According to DFT-LDA, CdTlGaSe$_{2}$Te$_{2}$ in C2 has a calculated lowest direct bandgap of 0.338 eV.
According to PET-MAD-S 1.6 (machine-learned potential), FrCs$_{3}$Pt$_{2}$H$_{4}$ in Amm2 has a formation energy of -0.37 eV atom⁻¹.
At the N12 level, Nb$_{2}$IrZn in P4/mmm shows a formation energy of -0.28 eV atom⁻¹.
According to r2SCAN+SOC, Ba$_{3}$SnS$_{4}$ in Pmm2 has a hole effective mass m$_{h}$* harmonically averaged over directions of 0.606 m_e.